## Cd₂ZnTe₂Se [Imm2], elements: metals
r2SCAN+rVV10 results
minimum anti-site pair energy: -0.07 eV

## V₆Ni₁₆Si₇ G-phase (110) surface
r²SCAN results
surface energy σ: 2.2 J m⁻²

## ScMnGe (112̄1) surface [P6̄2m]
r²SCAN results
surface energy σ: 1.4 J m⁻²

## ordered Sr₀.₈Ca₀.₂O [R3̄m]
r2SCAN+U, scaled to measurement results
Mn²⁺ emission energy (r2SCAN+U): 2.06 eV